First-principles data

compound; symmetry; system; theory; remark; result
cubic scandia; -; B substituting for O; r2SCAN meta-GGA; this charge state isn't settled; "local moment on the B atom (charge +2, in its PAW sphere) 0.03 μB; local moment on the B atom (charge 0, in its PAW sphere) 0.23 μB"
monoclinic ZrO2; P21/c; B on O's site, on the 4e site with 3 Zr + 1 O neighbours at a mean 2.21 Å; r2SCAN meta-GGA; -; local moment on the B atom (charge 0, in its PAW sphere) 0.24 μB
tetragonal germania; -; B substituting for Ge; r2SCAN meta-GGA; this charge state isn't settled; local moment on the B atom (charge +2, in its PAW sphere) -0.01 μB
silicon carbodiimide nitride (Si2CN4); #41; interstitial B; r2SCAN meta-GGA; "the spin is unsure; a lower state may be missing"; "local moment on the B atom (charge 0, in its PAW sphere) 0.03 μB; local moment on the B atom (charge -2, in its PAW sphere) 0.13 μB"